Calculated properties

Ir-site Rh in tetragonal As1 Ir1 O1 Y1 (space group P4/nmm) (sublattice concentration 1/8) was studied in r2SCAN+D3(BJ)-ATM+SOC, where its DOS near EF (about ±0.4 eV) equals 0.298 states/eV per atom.
Within r2SCAN meta-GGA, Zr-site Bi (8-fold site) in Mn5Si3-type Zr5Si3 (space group P6_3/mcm) (sublattice concentration 1/20) is found to have a DOS near EF (about ±0.4 eV) of 0.528 states/eV per atom.
Sb-site Ge in rhombohedral As2 Bi1 Sb1 (space group R3m) (sublattice concentration 1/7) was studied in r2SCAN+D3(BJ), where its DOS near EF (about ±0.4 eV) equals 0.156 states/eV per atom.
ZrNiAl (space group P-62m) was studied in DFT (PBEsol), where its DOS near EF (about ±0.4 eV) equals 0.581 states/eV per atom.
Within r2SCAN meta-GGA, orthorhombic Fe2 Ni9 Pt1 (space group Cmmm) is found to have a DOS near EF (about ±0.4 eV) of 0.855 states/eV per atom, a spin polarisation near the Fermi level of -64.30 % and a largest local spin magnetic moment μ_spin of 3.142 μ_B.
Within r2SCAN meta-GGA, Al-site Pb (next to 8 Al and 4 Ta) in tetragonal Al5 Ta4 (space group I4/mmm) (sublattice concentration 1/15) is found to have a DOS near EF (about ±0.4 eV) of 0.416 states/eV per atom.
Within WC, Ru-site Pt in orthorhombic Ag1 Co1 Nb1 Ru1 (space group Pmmm) (25% Pt doping) is found to have a DOS near EF (about ±0.4 eV) of 0.726 states/eV per atom, a net spin magnetic moment per cell of 0.840 μ_B and a largest local spin magnetic moment μ_spin of 0.262 μ_B.
Neutral interstitial In in tetragonal ordered In2.5Ga0.5S4 (space group I-4) (supercell of 28 atoms) was studied in HSE06 hybrid DFT, where its DOS near EF (about ±0.4 eV) equals 0.183 states/eV per atom.
Within OFR2, orthorhombic Nb1 O8 Ti3 (space group Pmm2) is found to have a DOS near EF (about ±0.4 eV) of 0.488 states/eV per atom.
Within r2SCAN+D3(BJ)-ATM+SOC, Si substituting for Ga (11-fold site) in TiIrGa5 (space group P4/mmm) (10% Si) is found to have a DOS near EF (about ±0.4 eV) of 0.405 states/eV per atom.
Within MS-PBEl, Sc5AsTe5 (space group C2/m) is found to have a DOS near EF (about ±0.4 eV) of 0.389 states/eV per atom.
Within rVV10, the neutral S vacancy (site 2 of 5) in monoclinic S5 Se5 Ta2 W3 (space group Cm) (supercell of 30 atoms) is found to have a DOS near EF (about ±0.4 eV) of 0.359 states/eV per atom.
Within r2SCAN meta-GGA, Sc-site Lu in tetragonal Cu1 Ga2 Sc1 (space group P4/mmm) (sublattice concentration 1/8) is found to have a DOS near EF (about ±0.4 eV) of 0.460 states/eV per atom.
Within r2SCAN meta-GGA, Zr substituting for Sc in LaScZn4 (space group F-43m) (1 in 4) is found to have a DOS near EF (about ±0.4 eV) of 0.635 states/eV per atom.
Within r2SCAN+rVV10, Te-site I (site 3 of 3) in trigonal Mo1 Se1 Te3 Zr1 (space group P3m1) (sublattice concentration 1/12) is found to have a DOS near EF (about ±0.4 eV) of 0.370 states/eV per atom.
Within optPBE-vdW, tetragonal Ag1 In1 Mg14 (space group P4/mmm) is found to have a DOS near EF (about ±0.4 eV) of 0.422 states/eV per atom.